LaCoSi3 (C2/m) / r2SCAN / density: 5.57 g/cm³ / energy above competing phases: 39 meV/atom / cohesive energy: 5.11 eV/atom / states at Fermi level: 0.31 per eV per atom
Hf3Sn2O8 (P2_1/c), (101) surface plane / r2SCAN (remark: perhaps lowered by a distortion) / surface energy: 1.10 J/m²
6H-silicon carbide / r2SCAN / density: 3.22 g/cm³ / energy above competing phases: -294 meV/atom / cohesive energy: 6.44 eV/atom [lab value: density = 3.211 g/cm³ (6H, theoretical full density), cohesive energy = 6.34 eV per atom (6H)]
TmCu3I3Cl3 (P31m) / HSE06 (remark: 4f levels left out) / theoretical least direct gap: 1.60 eV / theoretical band gap with spin-orbit coupling: 1.36 eV